Formula  Space group  Functional  Remark  SbBiTeSe2–SbPTeSe2 mixing energy (Cm endmembers as reference) [meV/atom]
Bi1 P1 Sb2 Se4 Te2  Cm, monoclinic  r2SCAN+D3(BJ)  doubtful: the cell and its end members may not have kept one structure  -7.062